First-principles data

NaMo2O2(PO4)(P2O7) (space group P-1) by r2SCAN+U shifted to the HSE06 gap → refractive index at long wavelengths 1.80, electronic permittivity 3.24, refractive index at 589 nm 1.84, birefringence at long wavelengths 0.112, birefringence at 589 nm 0.122, Abbe number 25
Ac2CuP2O (space group C2/m) by r2SCAN shifted to the HSE06 gap → refractive index at long wavelengths 3.27, electronic permittivity 10.7, refractive index at 589 nm 3.14, birefringence at long wavelengths 0.540, birefringence at 589 nm 0.405, onset of direct absorption at 1 per μm 0.68 eV
Fr2EuCl4 (space group I4/mmm) by r2SCAN+rVV10 shifted to the HSE06 gap → refractive index at long wavelengths 1.63, electronic permittivity 2.66, refractive index at 589 nm 1.66, birefringence at long wavelengths 0.010, birefringence at 589 nm 0.021, onset of direct absorption at 1 per μm 3.02 eV
HfHTeBr (space group R3m) by r2SCAN+rVV10 shifted to the HSE06 gap → refractive index at long wavelengths 2.89, electronic permittivity 8.36, refractive index at 589 nm 3.28, birefringence at long wavelengths 0.303, birefringence at 589 nm 0.566, onset of direct absorption at 1 per μm 2.54 eV